{"compound": "Co2Mg3H12", "space_group": "P-4m2, No. 115", "method": "r2SCAN", "rigidity modulus [GPa]": 44, "modulus of elasticity in tension [GPa]": 107}
{"compound": "Os2ZnO6", "space_group": "P4_2/mnm, No. 136", "method": "r2SCAN", "rigidity modulus [GPa]": 83, "modulus of elasticity in tension [GPa]": 223}
{"compound": "AlBe2Co2", "space_group": "P4/mmm, No. 123", "method": "r2SCAN", "rigidity modulus [GPa]": 135, "modulus of elasticity in tension [GPa]": 327}
{"compound": "AgFe4F14", "space_group": "C2/c", "method": "r2SCAN+U", "rigidity modulus [GPa]": 29, "modulus of elasticity in tension [GPa]": 61}
{"compound": "CaFeAl2", "space_group": "Cmcm", "method": "r2SCAN", "rigidity modulus [GPa]": 36, "modulus of elasticity in tension [GPa]": 89}
{"compound": "MnHf", "space_group": "Pm-3m, No. 221", "method": "r2SCAN", "rigidity modulus [GPa]": 18, "modulus of elasticity in tension [GPa]": 50}
{"compound": "AlMoFe2", "space_group": "Fm-3m, No. 225", "method": "r2SCAN", "rigidity modulus [GPa]": 94, "modulus of elasticity in tension [GPa]": 236}
{"compound": "NaC4O3N2H4Br", "space_group": "C2/c", "method": "r2SCAN", "rigidity modulus [GPa]": 9, "modulus of elasticity in tension [GPa]": 23}
{"compound": "Co4ZrHfSi2", "space_group": "P-1, No. 2", "method": "r2SCAN", "rigidity modulus [GPa]": 99, "modulus of elasticity in tension [GPa]": 249}
{"compound": "GdIBr", "space_group": "R3m, No. 160", "method": "r2SCAN", "rigidity modulus [GPa]": 9, "modulus of elasticity in tension [GPa]": 22}
{"compound": "Cu2BaO3", "space_group": "I4_1/amd, No. 141", "method": "r2SCAN+U", "rigidity modulus [GPa]": 24, "modulus of elasticity in tension [GPa]": 66}
{"compound": "Ti2Zr2Fe3Li2Na3O15", "space_group": "P3, No. 143", "method": "r2SCAN", "rigidity modulus [GPa]": 44, "modulus of elasticity in tension [GPa]": 116}
{"compound": "RuNa2F6", "space_group": "P4_2/mnm, No. 136", "method": "r2SCAN", "rigidity modulus [GPa]": 17, "modulus of elasticity in tension [GPa]": 44}
{"compound": "TlFeO2", "space_group": "R32", "method": "r2SCAN+U", "rigidity modulus [GPa]": 27, "modulus of elasticity in tension [GPa]": 70}
{"compound": "alpha-strontium manganite", "space_group": "P6_3/mmc, No. 194", "method": "r2SCAN+U", "rigidity modulus [GPa]": 82, "modulus of elasticity in tension [GPa]": 205}
{"compound": "CuPtGe2", "space_group": "Pnnm, No. 58", "method": "r2SCAN+rVV10", "rigidity modulus [GPa]": 49, "modulus of elasticity in tension [GPa]": 132}
{"compound": "LiAg3Hg2Ge2Te8", "space_group": "P-4", "method": "r2SCAN+rVV10", "rigidity modulus [GPa]": 13, "modulus of elasticity in tension [GPa]": 35}
{"compound": "CuGa2", "space_group": "Fm-3m", "method": "r2SCAN", "rigidity modulus [GPa]": 35, "modulus of elasticity in tension [GPa]": 93}
{"compound": "Ta4Mn3Ba8O24", "space_group": "P-3m1, No. 164", "method": "r2SCAN+U", "rigidity modulus [GPa]": 71, "modulus of elasticity in tension [GPa]": 180}
{"compound": "IrNiSrO6", "space_group": "P312, No. 149", "method": "r2SCAN+U", "rigidity modulus [GPa]": 48, "modulus of elasticity in tension [GPa]": 126}
{"compound": "lithium perchlorate (LiClO4)", "space_group": "Pnma, No. 62", "method": "r2SCAN", "rigidity modulus [GPa]": 18, "modulus of elasticity in tension [GPa]": 45}
{"compound": "GaFe2Cs3O6", "space_group": "P2_1, No. 4", "method": "r2SCAN", "rigidity modulus [GPa]": 27, "modulus of elasticity in tension [GPa]": 70}
{"compound": "orthorhombic SnTi3", "method": "r2SCAN", "rigidity modulus [GPa]": 53, "modulus of elasticity in tension [GPa]": 137}
{"compound": "V2PdAu2", "space_group": "Immm", "method": "r2SCAN", "rigidity modulus [GPa]": 57, "modulus of elasticity in tension [GPa]": 151}